Simulation summary

C (space group Fd$\bar{3}$m, #227), substitutional Na, charge -1, spin 1, about C2v symmetry, nucleus: C with 4 C at 1.54 to 1.56 Å, 2.56 Å from the atom with the most spin, mean of 2 alike | HSE06 | isotropic ¹³C hyperfine coupling a: 6.73 MHz | axial ¹³C hyperfine coupling b (A∥ = a + 2b): -0.64 MHz | net spin on the atom (in its Voronoi cell): 0.016 electrons | net s spin on the atom (in its PAW sphere): 0.002 electrons | net p spin on the atom (in its PAW sphere): 0.011 electrons
4H-SiC, C-on-Si antisite defect adjacent to a Ti atom occupying a Si lattice site, 4H polytype, charge -1, spin 1/2, on the quasi-cubic site of Si and the quasi-cubic site of Si, about C1 symmetry, nucleus: C with 3 Si at 1.84 to 1.85 Å and 1 Ti at 2.10 Å, 2.1 Å from the atom with the most spin | r2SCAN on HSE06 geometries (remark: in a test radical the isotropic part was over 25% off the all-electron value) | isotropic ¹³C hyperfine coupling a: -8.10 MHz | axial ¹³C hyperfine coupling b (A∥ = a + 2b): 0.65 MHz